Computed values

Compound, Space group, Method, Remark, ΔEf [eV per atom]
trigonal NbTa2Hf3C6, "P-3m1, trigonal", LDA, doubtful: it includes the strain energy of another functional's geometry, -0.87
rhombohedral LiSr2O2Br, "R-3m, rhombohedral", SevenNet-0 (machine-learned potential), -, -2.35
hexagonal Zn6SeS5, "P-62m, hexagonal", PET-OMat-S+D3(BJ) (machine-learned potential), -, -0.56
orthorhombic Li2RbF3, "Immm, orthorhombic", mBEEF, -, -3.07
hexagonal V3Ta4, "P6/mmm, hexagonal", HSE06, doubtful: it includes the strain energy of another functional's geometry, -0.08
La2PtAu, P4/mmm, PBEsol, -, -0.86
orthorhombic In3Zr3Mg2, "C222, orthorhombic", LDA, doubtful: it includes the strain energy of another functional's geometry, -0.12
monoclinic ordered Sn0.25Si0.625Ge0.125, "Pm, monoclinic", r2SCAN, -, 0.11
LaYSc2Sb2, Imma, BEEF-vdW, -, -0.83
Sc4PAsBi2, P2/m, PBEsol, -, -1.09
orthorhombic Sn2Cu2NiAg3, "Amm2, orthorhombic", PBEsol, -, 0.04
rhombohedral V2WC2, "R-3m, rhombohedral", r2SCAN, -, -0.33
Mg2CdI6, C2/m, rVV10, -, -1.24
monoclinic BeMgGe2As2P2, "C2, monoclinic", r2SCAN, -, -0.29
Sc2O2Te, P-3m1, RPA@r2SCAN, -, -2.93
orthorhombic Cu5Au2Ag, "Cmmm, orthorhombic", MS1, -, -0.04